| Formula | Symmetry | Functional | Result | measured |
|---|---|---|---|---|
| AgF3 | C2/c | DFT-HSE06 | theoretical least direct gap 1.71 eV; theoretical band gap with spin-orbit coupling 1.72 eV | - |
| Th2MgZnAs2N2 | P-4m2 | DFT-HSE06 | theoretical least direct gap 1.58 eV; theoretical band gap with spin-orbit coupling 1.39 eV | - |
| HfWSe4Cl2 | C2 | DFT-HSE06 | theoretical least direct gap 1.48 eV; theoretical band gap with spin-orbit coupling 1.12 eV | - |
| Ba2ZnSe3 | Pnma | DFT-HSE06 | theoretical least direct gap 2.61 eV; theoretical band gap with spin-orbit coupling 2.48 eV | - |
| TaNbO5 | Pnma | DFT-HSE06 | theoretical least direct gap 4.31 eV | - |
| β-Bi2O3 | - | DFT-HSE06 | theoretical least direct gap 2.86 eV; density 8.73 g/cm³; energy above competing phases 12 meV/atom | band gap = 2.58 eV (β, tetragonal), density = 9.14 g/cm³ (β, tetragonal) |
| SrLu2Se4 | Pnma | DFT-HSE06 | theoretical least direct gap 2.17 eV; theoretical band gap with spin-orbit coupling 2.07 eV | - |
| Mo7(PO4)6 | P-1 | r²SCAN+U | theoretical least direct gap 2.47 eV; theoretical band gap with spin-orbit coupling 2.46 eV | - |